r2SCAN+rVV10 predicts that Al2SbAs [C2] has a magnetic moment per atom of 0.0 μB per atom.

r2SCAN+rVV10 predicts that NH4Mo3S6·NH3 [P-1] has a magnetic moment per atom of 0.0 μB per atom.

r²SCAN predicts that Ni4Pt5 [C2/m] has a magnetic moment per atom of 0.6 μB per atom.

r2SCAN+rVV10 gives NbTaS4 [P-6m2] (remark: the magnetic order is undecided) a magnetic moment per atom of 0.3 μB per atom.